First-principles data

With TM, we obtain for a (0001) slab of Ta₃W (R3̄m, #166) (5.6 Å thick film) a work function φ of 3.84 eV.

Calculations on the (11-20) surface of LiMnIrO6 (P312) (10.0 Å film) with PBEsol (remark: doubtful) yield a work function φ of 6.33 eV.

Calculations on the (001) surface of Cs2AgF4 (I4/mmm) (14.4 Å film) with HSE06 yield a work function φ of 4.81 eV.

With TASK, we obtain for a (110) slab of AlAuTa₂ (P4mm, #99) (8.0 Å thick film) a work function φ of 4.17 eV.

Calculations on a (001)-oriented film of LuSn₂ (around 8 Å in thickness) with r²SCAN yield a work function φ of 3.97 eV.

With BEEF-vdW, we obtain for a (010) slab of Al₄CuNi₄Pt (Amm2, #38) (7.6 Å thick film) a work function φ of 4.94 eV.

With r²SCAN, we obtain for a (112̄0) slab of CaCu₃ (R3̄m, #166) (4.1 Å thick film) a work function φ of 3.95 eV.

Calculations on the (100) surface of CuGaAl (P4/nmm) (10.2 Å film) with r²SCAN+D3(BJ) (remark: doubtful) yield a work function φ of 4.57 eV.

Calculations on a (110) slab of AgVZr (P4/nmm, #129) (8.6 Å thick film) with r²SCAN yield a work function φ of 3.97 eV.

With PBEsol, we obtain for a (110) slab of Mg₄Pt₅Ti (P4/mmm, #123) (6.2 Å thick film) a work function φ of 4.26 eV.

Calculations on a (010) slab of S₂Sc₆Se₃Si (C2/m, #12) (5.6 Å thick film) with r²SCAN yield a work function φ of 2.84 eV.

Calculations on a (010) slab of Mo₂NiW₃ (Amm2, #38) (6.4 Å thick film) with HSE06 yield a work function φ of 4.15 eV.

With HSE03, we obtain for a (110) slab of Ni₇Pd₃ (C2/m, #12) (10.4 Å thick film) a work function φ of 4.26 eV.

Calculations on a (110) slab of Al₃Rh₂Ti (P4/mmm, #123) (4.2 Å thick film) with r²SCAN+SOC yield a work function φ of 4.53 eV.

With HISS+SOC, we obtain for a (110) slab of cubic BiRb₃ (15.8 Å thick film) a work function φ of 2.47 eV.

Calculations on a (110) slab of MnPd₄ (I4/m, #87) (12.9 Å thick film) with r²SCAN (remark: not the ground state) yield a work function φ of 4.71 eV.